DFT results

Within r2SCAN+rVV10, the reaction P-O + HCl → P-Cl + H-O of one molecule with one P-O bond in PSG with a cation fraction P/(P + Si) of 1/9 (model Si$_{32}$P$_4$O$_{74}$) (at one 1.6 Å bond picked for a low transition state, with the attacked P bonded to 4 O, and the leaving O to 2 P at an angle of 133° to the bond, before the molecule comes) (remark: the glass is a bond-switching model) is found to have an attacked-P Bader charge of 3.76 e and a net Bader charge on the departing O of -1.57 e.